{"formula": "gas-phase dissociative ionization e⁻ + Nb(vinyl)Cl4 → Nb(vinyl)Cl3 + Cl⁺ + 2 e⁻", "xc": "ωB97M-V//ωB97X-D3(BJ)", "remark": "not checked against measurements", "thermochemical threshold at 0 K [eV]": 15.98}